Computed values

[r²SCAN] missing O atom with 2 F atoms added, near the boundary of amorphous Al₂O₃ on amorphous InGaZnO₄, 2.0 Å into the amorphous Al2O3 from interface 1 (remark: one site in one model; a lower structure may be missing; not checked against measurements): Eb (positive = bound) vs. 2 isolated interstitial F atoms 4.2 Å into a-Al₂O₃, EF at the VBM of a-InGaZnO₄ = 2.12 eV, interstitial-F binding energy (positive if bound) relative to 2 separate F_i 4.2 Å into amorphous Al₂O₃, Fermi energy at the a-InGaZnO₄ gap center = 2.12 eV, binding energy relative to 2 separated F interstitials 4.2 Å deep in amorphous Al₂O₃ (positive for binding), with the Fermi level at the a-InGaZnO₄ CBM = 2.12 eV